| crystal | symmetry | case | method | remark | net moment [μB per atom] |
|---|---|---|---|---|---|
| Co2Ag | P-3m1, trigonal | (10-10) face, 6.8 Å film | r²SCAN | - | 1.3 |
| plutonium ditelluride | P4/nmm, tetragonal | (0 0 1) face, 8.7 Å film | r²SCAN | - | 1.7 |
| WMoVSe6 | Cm, monoclinic | - | rVV10 | - | 0.1 |
| FeIr2Pt | I-4m2, tetragonal | (1 0 0) face, 5.7 Å film | HISS | - | 1.3 |
| CaBe2Ge2-type ThCo2P2 | - | (1 0 0) face, 8.0 Å film | DFT-LDA | - | 0.0 |
| MgNi3 | P6_3/mmc, hexagonal | (0001) face, 4.1 Å film | HSE | doubtful | 0.6 |
| CaFeGe2O6 | C2/c, monoclinic | (0 0 1) face, 10.4 Å film | r²SCAN | - | 0.4 |
| IrCo4Ag3 | P3m1, trigonal | - | HSE | - | 1.1 |